Simulation summary

At the DFT-PBEsol level, BaTi2HfO6 (P4/mmm) shows a mass per unit volume of 7.244 g/cm3, a mean nearest-neighbour distance of 2.063 Å, an a of 3.900 Å, a lattice constant c of 7.648 Å and a mean bond length between the Ti site and its 6 nearest neighbours of 1.945 Å.